Calculations on Co8N (Fm-3m, cubic) with r²SCAN yield a plasma energy of 3.15 eV, a √⟨v_F²⟩ of 2.16 ×10⁵ m/s, a ρ_0 × λ of 12.7 ×10⁻¹⁶ Ω m² and a degree of transport spin polarisation of 0.0 %.